Simulation summary

InSc2Te (P63/mmc); DFT-r2SCAN; E_f: -0.82 eV/atom